Calculated properties

According to r2SCAN, an O atom (bonded to 3 In; 2.86 Å from the defect) at interstitial H (charge -1; as a hydroxyl; nearest metals In at 2.6 Å, In at 2.7 Å, In at 2.8 Å, In at 2.8 Å and In at 2.9 Å) in non-crystalline In2O3 (remark: such values missed their lab check; a learned potential made the glass; metals trap two of the electrons, and in HSE06 such forms are almost never as stable as charge +1; includes a lasting rearrangement of the glass) has a quadrupole coupling C_Q of ¹⁷O of 2.35 MHz and a field-gradient asymmetry η of 0.64.
At the PBEsol level, a single Mo adatom on one pseudomorphic layer of Ru grown on Pt(111) (remark: the added element's arrangement is assumed) shows an energy change on exchange with a surface atom of -0.524 eV.